Calculated properties

We ran PBEsol on Mo substituting for In in InGaO3 (R32) (1 in 8) and found that its net spin magnetic moment per cell is 2.926 Bohr magnetons.

We ran PBEsol+D3(BJ) on a Bi dopant on a Sn site in Sn2GeSiO8 (Cmmm) (1 in 4) (remark: doubtful) and found that its net spin magnetic moment per cell is 0.098 Bohr magnetons and its maximum atom-resolved spin moment is 0.020 Bohr magnetons.

We ran PBEsol on the (100) surface of SnSi2CGe2 (Imm2) (5.4 Å film) and found that its density of states within about 0.2 eV of the Fermi energy is 0.312 states/eV per atom.

When a free-standing 2D crystal of Pt2ZrHfSe8 is calculated with PBE0@PBE, the E_vac − E_VBM is 6.27 eV.

When the neutral Ge vacancy (next to 3 Ge and 1 Si) in ordered Si0.5Ge0.5 (P2_1/m) (under +2% of biaxial strain in the (001) plane ({110} on the underlying cubic axes), 64-atom cell) is calculated with PBEsol, the mean outward NN displacement Δr around the defect is -0.338 Å and the maximum change in position of a host atom is 0.378 Å.

We ran LDA on Hf2Si(101) surface (I4/mcm) (10.0 Å film) and found that its electron work function is 3.74 eV.

We ran optB88-vdW on a free-standing 2D crystal of MoSSe (P-3m1) (3 layers) (remark: doubtful) and found that its E_vac − E_VBM is 5.58 eV.

When Sn2Au7RbCs3 (R3m) is calculated with PET-OMat-S (machine-learned potential), the B0 is 32 GPa.